Simulation summary

Ba3SrHf2Se8 (space group Pm); MACE-MPA-0+D3(BJ) (machine-learned potential); formation energy from the elements -1.73 eV atom⁻¹